Computed values

Y2SbSe (P4/mmm)
functional: r²SCAN
lowest ω_opt(Γ) (< 0 if imaginary): 69.27 cm⁻¹

trigonal Hg2ZnSe3 (P3m1, #156)
functional: LDA
lowest ω_opt(Γ) (< 0 if imaginary): 13.08 cm⁻¹

tetragonal CdZnGe2Bi4 (I-4, #82), -4.5% (001) biaxial strain
functional: MACE-MPA-0 (machine-learned potential)
lowest ω_opt(Γ) (< 0 if imaginary): 15.42 cm⁻¹

tetragonal TaRhRu2 (I-4m2, #119)
functional: GGA-PBEsol
lowest ω_opt(Γ) (< 0 if imaginary): 141.3 cm⁻¹
300 K lattice-scattering resistivity in the basal plane: 18.23 μΩ cm
phonon-limited resistivity along the c axis at room temperature: 18.51 μΩ cm
conduction-electron mean free path at room temperature: 4.601 nm